Calculated properties

With LAK on r2SCAN geometries, we obtain for F-43m AlP containing 7.6×10²⁰ cm⁻³ of Te_P defects (3.12% of P sites) (neutral dopants in a periodic supercell, undoped r2SCAN lattice parameters, without SOC) (remark: the same calculation in HSE06 missed its lab check; the Fermi level is uncertain) an E_F − E_V of 2.672 eV. Calculations on initially bare rutile SnO2(110), after replacing 2.3 O per nm² by 2 F each (1.29 nm² cell) with r2SCAN+rVV10 (remark: sensitive to the slab's thickness) yield a vacuum-referenced VBM of the slab's upper half of -8.82 eV and a conduction band minimum of the slab's upper half relative to vacuum of -6.56 eV. Calculations on the gas-phase ligand-exchange reaction MoH₃Cl + SiH₄ → MoH₄ + SiH₃Cl with PW6B95-D3(BJ)//ωB97X-D3(BJ) (remark: not checked against measurements) yield a ΔH_r(T = 298 K) of 74.5 kJ mol⁻¹. Calculations on a shorted capacitor of wurtzite AlN (0001) between Ru(0001) electrodes (8 cation planes thick, hcp Ru strained to fit the film, abrupt single-domain model, with 2/3 N added for each outermost cation at its top interface, polarized away from the top interface, at the interface that the polarization points toward) with r2SCAN+rVV10 (remark: not checked against measurements) yield an Al(film)–Ru(electrode) contacts per unit interface area of 24.0 per nm², a minimum distance between Al in the film and Ru in the electrode of 2.58 Å and an average Al(film)–Ru(electrode) bond length of 2.83 Å. With ωB97M-V//r2SCAN+rVV10, we obtain for the reaction Ti* + 2 In(CH3)3(g) → [2 In in Ti's place, with 2 CH3 adsorbed]* + Ti(CH3)4(g) at a top Ti atom (originally bonded to 5 O) on pristine rutile TiO₂(110) (1.15 nm² slab cell) (remark: not checked against measurements; a state may be metastable; sensitive to the slab's thickness; the new atom lies far from the old one's site) a conversion reaction energy of 1.30 eV. With r2SCAN ΔSCF, we obtain for a titanium dopant on a silicon site neighboring a sulfur dopant on a carbon site in 4H-silicon carbide (4H polytype, charge +2, on the C site with 4 Si at 1.89 Å and the Si site with 4 C at 1.88 to 1.89 Å, atom: Ti with 4 C at 1.97 to 2.25 Å, 1 S at 2.46 Å and 3 Si at 2.62 Å, part of the defect) (remark: such values missed their lab check, which had only other elements) a Ti 2p BE shift referenced to the titanium-on-silicon defect with charge 0 of 0.64 eV, a Ti 2p BE shift due to initial-state effects, relative to the Ti-on-Si defect at q = 0 of 0.71 eV and a final-state screening term in ΔE_B(Ti 2p) relative to Ti_Si(q = 0) of -0.07 eV. With transition-state theory on RPBE with PBEsol's prefactor, we obtain for a single Zn adatom on W(211) (remark: the same calculation in r2SCAN+rVV10 missed its lab check on barriers) a single-path hopping rate in the most favourable direction at 25 °C of 5.8e+07 s⁻¹, a single-path hopping rate in the most favourable direction at 100 °C of 4.8e+08 s⁻¹, a single-path hopping rate in the most favourable direction at 250 °C of 5.4e+09 s⁻¹ and a single-path hopping rate in the most favourable direction at 400 °C of 2.1e+10 s⁻¹. Calculations on layered hexagonal (held flat) Al0.75Sc0.25N with O on 6.25% of the anion sites and compensating vacancies on 2.08% of the cation sites (clamped to the wurtzite phase's (0001) plane at +2% biaxial strain, one quasi-random Al35Sc12N45O3 cell) with r2SCAN (remark: not checked against measurements) yield a lattice constant a of 3.289 Å and a unit-cell parameter c of 4.383 Å.